First-principles data

## H interstitial in amorphous In-Ga-Zn-O (In:Ga:Zn = 1:2:1), realization no. 3 of the 171-atom cell, electron chemical potential at the CBM, atomic reference ½H2
DD-PBE0 results
remark: a learned potential made the glass; not checked against measurements
defect formation energy at the lowest-energy site (q = -1, OH beside two trapped electrons): 0.01 eV

## oxygen vacancy in amorphous Ga–Zn–O (Ga:Zn = 1:2), realization no. 3 of the 156-atom cell, electron chemical potential at the CBM, atomic reference ½O2
DFT-HSE06 results
remark: a learned potential made the glass; not checked against measurements; corrected for the glass's own relaxation
E_form (q = +2, most stable site): 3.31 eV

## an O vacancy in amorphous In-Ga-Zn oxide (In:Ga:Zn = 5:1:3), 168-atom sample no. 2, Fermi level at the conduction band minimum, against ½O2
DD-PBE0 results
remark: a learned potential made the glass; not checked against measurements
E_form (q = +2, most stable site): 1.79 eV

## hydrogen interstitial (H_i) in amorphous In-Ge oxide with In:Ge = 5:1, realization no. 5 of the 155-atom cell, electron chemical potential at the CBM, atomic reference ½H2
DFT-HSE06 results
remark: a learned potential made the glass; not checked against measurements; includes a lasting rearrangement of the glass
defect formation energy at the lowest-energy site (q = -1, OH beside two trapped electrons): 0.02 eV

## interstitial H in amorphous In-Ga-Mg oxide (In:Ga:Mg = 1:1:1), 154-atom sample no. 6, Fermi level at the conduction band minimum, against ½H2
DFT-HSE06 results
remark: a learned potential made the glass; not checked against measurements
E_form (q = +1, most stable site): -0.65 eV
formation energy E_f at the most favorable site for charge -1, with the -1 state restricted to the hydride: 0.29 eV

## an O vacancy in amorphous In-Ga-Zn oxide (In:Ga:Zn = 1:4:1), 174-atom sample no. 6, Fermi level at the conduction band minimum, against ½O2
HISS results
remark: a learned potential made the glass; not checked against measurements
E_form (q = +2, most stable site): 4.07 eV

## interstitial H in amorphous In-Si oxide (In:Si = 14:1), 152-atom sample no. 5, Fermi level at the conduction band minimum, against ½H2
DD-PBE0 results
remark: a learned potential made the glass; not checked against measurements; includes a lasting rearrangement of the glass
defect formation energy at the lowest-energy site (q = -1, OH beside two trapped electrons): 0.16 eV

## H at an interstitial site in amorphous InGaZnO4 formed by cooling at 270 K/ps, realization no. 8 of the 168-atom cell, electron chemical potential at the CBM, atomic reference ½H2
HISS results
remark: a learned potential made the glass; not checked against measurements
E_form (q = +1, most stable site): -0.70 eV

## hydrogen interstitial (H_i) in amorphous Sn-Zn oxide with Sn:Zn = 1:2, realization no. 1 of the 154-atom cell, electron chemical potential at the CBM, atomic reference ½H2
DFT-HSE06 results
remark: a learned potential made the glass; not checked against measurements; includes a lasting rearrangement of the glass
defect formation energy at the lowest-energy site (q = -1, OH beside two trapped electrons): -0.28 eV

## interstitial H in amorphous In-Ga-Zn oxide (In:Ga:Zn = 3:2:1), 174-atom sample no. 2, Fermi level at the conduction band minimum, against ½H2
HISS results
remark: a learned potential made the glass; not checked against measurements
E_form (q = +1, most stable site): -0.91 eV

## H interstitial in amorphous In-Sn-Zn-O (In:Sn:Zn = 4:1:1), realization no. 4 of the 150-atom cell, electron chemical potential at the CBM, atomic reference ½H2
HSE06 (relaxed in HSE06) results
remark: a learned potential made the glass; not checked against measurements; includes a lasting rearrangement of the glass
defect formation energy at the lowest-energy site (q = -1, OH beside two trapped electrons): 0.47 eV

## H interstitial in amorphous In-Sn-Zn-O (In:Sn:Zn = 1:1:1), realization no. 1 of the 150-atom cell, electron chemical potential at the CBM, atomic reference ½H2
DFT-r2SCAN results
remark: a learned potential made the glass; not checked against measurements; the trap may ionise in a larger cell; includes a lasting rearrangement of the glass
defect formation energy at the lowest-energy site (q = -1, OH beside two trapped electrons): 0.67 eV

## interstitial H in amorphous In-Sn oxide (In:Sn = 9:1), 153-atom sample no. 6, Fermi level at the conduction band minimum, against ½H2
DD-PBE0 results
remark: a learned potential made the glass; not checked against measurements
E_form (q = +1, most stable site): -1.61 eV
formation energy E_f at the most favorable site for charge -1, with the -1 state restricted to the hydride: 0.98 eV

## interstitial H in amorphous In-Zn oxide (In:Zn = 1:1), 162-atom sample no. 5, Fermi level at the conduction band minimum, against ½H2
HSE06 (relaxed in HSE06) results
remark: a learned potential made the glass; not checked against measurements; includes a lasting rearrangement of the glass
defect formation energy at the lowest-energy site (q = -1, OH beside two trapped electrons): 0.27 eV

## interstitial H in amorphous In2O3 (in cells of 150 atoms), realization no. 3 of the 150-atom cell, electron chemical potential at the CBM, atomic reference ½H2
DFT-r2SCAN results
remark: a learned potential made the glass; not checked against measurements; the trap may ionise in a larger cell
defect formation energy at the lowest-energy site (q = -1, OH beside two trapped electrons): 1.46 eV

## interstitial H in amorphous In-Al-Zn oxide (In:Al:Zn = 3:1:2), 154-atom sample no. 2, Fermi level at the conduction band minimum, against ½H2
HISS results
remark: a learned potential made the glass; not checked against measurements; includes a lasting rearrangement of the glass
defect formation energy at the lowest-energy site (q = -1, OH beside two trapped electrons): -0.36 eV